DFT results

Crystal & Space group & Theory & net magnetization [μB per atom] \\
\hline
TaMnCo & Imma & r²SCAN & 1.07 \\
Mn4InC2As & P-6m2 & r²SCAN & 0.00 \\